At the DFT-r2SCAN level, interstitial H at the C core of the basal 30° Shockley partial in SiC [P63mc] (4H polytype, Burgers vector 1/3⟨1-100⟩, line along ⟨11-20⟩, glide plane (0001), core structure: glide set, with its core atoms paired along the line, one defect per 12.3 Å of line) shows a nearest-neighbour distance of H in the bulk, charge state +1 of 1.11 Å and a Löwdin atomic charge on H in the bulk (q = +1) of 0.27 e. According to DFT-r2SCAN, H on N's site at the threading screw (c-type) dislocation in GaN [P63mc] (Burgers vector [0001], line along [0001], lowest core structure found, one defect per 10.4 Å of line) has a nearest-neighbour distance of H in the bulk, charge state +2 of 2.09 Å and a Löwdin atomic charge on H in the bulk (q = +2) of -0.15 e. At the DFT-PBEsol level, H interstitial at the 1/2⟨111⟩ edge dislocation in Nb [Im-3m, cubic] (b = 1/2⟨111⟩, line direction ⟨112⟩, slip plane (110), defect spacing of 8.0 Å along the line) shows a H nearest-neighbour distance at the dislocation core of 1.96 Å, a Loewdin partial charge of the hydrogen atom at the dislocation core of -0.14 e, a distance r from the core center, most stable site of 3.7 Å and a percentage excess in Voronoi volume at its preferred site in the pristine core of 5.6 %.